Simulation summary

Compound & System & Method & Remark & Arrhenius desorption activation energy of the intact molecule at 250 °C [eV] & Base-10 logarithm of the rate constant for desorption of the intact molecule in s⁻¹ at 150 °C & Base-10 logarithm of the rate constant for desorption of the intact molecule in s⁻¹ at 250 °C & Base-10 logarithm of the rate constant for desorption of the intact molecule in s⁻¹ at 350 °C & Base-10 logarithm of the rate constant for desorption of the intact molecule in s⁻¹ at 450 °C \\
\hline
amorphous SiO2 with 4.1 OH per nm² & iodoethane adsorbed, 1.45 nm² cell & transition-state theory on HSE06-D3(BJ)//r²SCAN+rVV10 & not checked against measurements; one patch of a glass that a learned potential made; the slab has a lower form & 0.77 & 7.0 & 8.8 & 10.0 & 10.8 \\